First-principles data

Q: What does SG4 give for orthorhombic IrSrGe3 (Fmm2)?
A: The average DOS within approximately ±0.4 eV of the Fermi level is 0.364 states/eV per atom.

Experiment gives TiC (Fm-3m) a shear modulus of 193 GPa (298 K), a Young's modulus of 440 GPa, a C11 of 500 GPa (NaCl structure), a C12 of 110 GPa (single crystal) and a C44 of 175 GPa (NaCl structure).
Task: estimate the r2SCAN result for B1 titanium carbide.
Answer: average DOS within approximately ±0.4 eV of the Fermi level 0.134 states/eV per atom, G_Hill 193.0 GPa, isotropic Young's modulus in the Voigt–Reuss–Hill (VRH) scheme 464.8 GPa, elastic modulus C11 523.4 GPa, elastic modulus C12 131.2 GPa and elastic modulus C44 191.0 GPa

Task: estimate the PBEsol result for Ru5Co (P4/mmm).
Answer: average DOS within approximately ±0.4 eV of the Fermi level 1.181 states/eV per atom and maximum phonon frequency at Γ (simulation cell) 250.2 1/cm

Q: What does r2SCAN give for monoclinic B2In2PAs3 (Cm)?
A: The average DOS within approximately ±0.4 eV of the Fermi level is 0.087 states/eV per atom and the maximum phonon frequency at Γ (simulation cell) is 664.2 1/cm.

Task: estimate the rMS-RPBEl result for orthorhombic Ni2Pd (Fmmm).
Answer: average DOS within approximately ±0.4 eV of the Fermi level 1.054 states/eV per atom, spin polarization near EF -61.07 % and max. atomic spin moment ms 0.783 μB

Q: What does HSE06 give for Ni2PtAg3Bi6 (R-3) (+1% biaxial strain in the (0001) plane)?
A: The average DOS within approximately ±0.4 eV of the Fermi level is 0.314 states/eV per atom, the strain energy Es is 1.730 meV per atom and the ⟨σ∥⟩ (tension positive) is 1.111 GPa.

Q: What does WC give for orthorhombic Ir3Ru3Cr2 (Fmmm)?
A: The average DOS within approximately ±0.4 eV of the Fermi level is 1.009 states/eV per atom, the spin polarization near EF is 20.03 % and the max. atomic spin moment ms is 1.240 μB.

Task: estimate the PBEsol result for tetragonal Ru2SrSiAs (I4mm) (remark: doubtful: it relaxed to a cell whose proportions differ from the given one's by over 8%).
Answer: average DOS within approximately ±0.4 eV of the Fermi level 0.472 states/eV per atom and maximum phonon frequency at Γ (simulation cell) 383.7 1/cm

Q: What does HISS give for orthorhombic In3Nb2HfTi6 (Cmmm)?
A: The average DOS within approximately ±0.4 eV of the Fermi level is 0.649 states/eV per atom and the ΔE_mix vs. P4/mmm Ti2NbIn and P4/mmm Ti2HfIn is 11.07 meV per atom.

Q: What does r²SCAN-L give for orthorhombic Co4NbTaB4 (Cmmm)?
A: The average DOS within approximately ±0.4 eV of the Fermi level is 0.596 states/eV per atom.

Task: estimate the r2SCAN result for orthorhombic ZrTa2N3 (Ima2).
Answer: average DOS within approximately ±0.4 eV of the Fermi level 0.236 states/eV per atom

Q: What does MN12-L give for cubic Pt3IrTi4Ge4 (P-43m)?
A: The average DOS within approximately ±0.4 eV of the Fermi level is 0.682 states/eV per atom.